Simulation summary

AgCuSi4P6 (Cm) by GGA-PBEsol => formation energy -0.18 eV/atom
Pt4Ni3Co (I4/mmm) by GGA-PBEsol => formation energy -0.08 eV/atom
Mg2NCl (P-6m2) by SevenNet-l3i5 (machine-learned potential) (remark: doubtful: it includes the strain energy of another functional's geometry) => formation energy -0.52 eV/atom
V2MgO6 (P-31m) by RPA@r²SCAN => formation energy -2.43 eV/atom [measured: V2MgO6 (C2/m): formation enthalpy = -2202 kJ/mol (298 K)]